First-principles data

Calculations on Zn2CdHgTe4 (I-42m) with OFR2 yield a theoretical Eg of 0.6 eV. With PBEsol, we obtain for gadolinium pyrosilicate(010) (P21/c) (5.5 Å thick) a theoretical Eg of 2.6 eV. With TM, we obtain for Sr2TiNbB8 (Immm) a theoretical Eg of 0.0 eV. Calculations on In2Al6As6BiSb (Cm) with r2SCAN yield a theoretical Eg of 0.5 eV. With HSE06, we obtain for the (001) surface of Ni4Cu4Zn (I4/mmm) (3.6 Å film) a theoretical Eg of 0.0 eV. With r2SCAN+SOC, we obtain for In2GaPSb2(100) (I-4m2) (6.6 Å thick) a theoretical Eg of 0.3 eV. Calculations on the (110) surface of VPtGa (I4mm) (3.9 Å film) with HSEsol yield a theoretical Eg of 0.0 eV. With HSE06, we obtain for Zr2CoGa(110) (P21/m) (9.1 Å thick) a theoretical Eg of 0.0 eV. With PBEsol, we obtain for CaBi2O4 (C2/m) a theoretical Eg of 1.7 eV. Calculations on HfNbTi3C5 (I4mm) with r2SCAN yield a theoretical Eg of 0.0 eV. With MGGAC, we obtain for Nb2VAu(110) (P4/mmm) (4.6 Å thick) a theoretical Eg of 0.0 eV. Calculations on LiBeAs(11-20) (P63mc) (5.8 Å thick) with PBEsol yield a theoretical Eg of 0.5 eV. Calculations on a (010) film of BaMgF4 (about 7 Å thick, with Cl for the outermost F) with HISS yield a theoretical Eg of 5.0 eV. With PBEsol+DMFT, we obtain for Sc2Co3Al(10-10) (P63/mmc) (4.3 Å thick) a theoretical Eg of 0.0 eV. Calculations on KTlI2(11-20) (R-3m) (12.3 Å thick) with r2SCAN yield a theoretical Eg of 3.2 eV. With HSE06, we obtain for Ag3Hg2In3Te4Se4 (P2) a theoretical Eg of 0.6 eV. Calculations on Ba3Fe2PbO9 (P-3m1) with r2SCAN yield a theoretical Eg of 0.0 eV. Calculations on Ag8Sb(100) (I4/mmm) (17.4 Å thick) with HSE06 yield a theoretical Eg of 0.0 eV. With HSE06, we obtain for RhCo(110) (P4mm) (3.7 Å thick) a theoretical Eg of 0.0 eV. With PBEsol+DMFT, we obtain for CoNi2B(110) (Cmcm) (5.2 Å thick) a theoretical Eg of 0.0 eV. With HSE06, we obtain for a (101) thin film of Sr2YCu3O6 (approximately 11 Å thick, indexed in the ordered unit cell, with Zn on the outermost Cu sites) a theoretical Eg of 0.0 eV. Calculations on cupric oxide (I4/m) with HSE06 yield a theoretical Eg of 0.0 eV. With HSE06, we obtain for Li2SiSe2S (Cmc21) a theoretical Eg of 3.4 eV. Calculations on Ba2SrSTeSe (Pm) with GLLB-SC yield a theoretical Eg of 3.7 eV. Calculations on a (100) film of Mn2ZrGe2 (about 8 Å thick (on the ordered crystal's own axes)) with PBEsol+DMFT yield a theoretical Eg of 0.0 eV. With HSEsol, we obtain for neptunium trichloride(0001) (P63/m) (10.5 Å thick) a theoretical Eg of 3.0 eV. With HSE06, we obtain for the (100) surface of Ga2STe2 (Imm2) (6.2 Å film) a theoretical Eg of 2.3 eV. With optB88-vdW, we obtain for NbMo(311) (Fd-3m) (7.7 Å thick) a theoretical Eg of 0.0 eV. Calculations on Zr4TiZn5(110) (P4/mmm) (9.2 Å thick) with HSE06 yield a theoretical Eg of 0.0 eV. Calculations on Sc2NiAs (Amm2) with PBEsol+DMFT yield a theoretical Eg of 0.0 eV. Calculations on WMoCrC3 (Amm2) with PBEsol (remark: doubtful: it relaxed to a cell whose proportions differ from the given one's by over 8%) yield a theoretical Eg of 0.0 eV. With HSE06, we obtain for Ti5Rh4Pd(101) (P4/mmm) (11.5 Å thick) a theoretical Eg of 0.0 eV.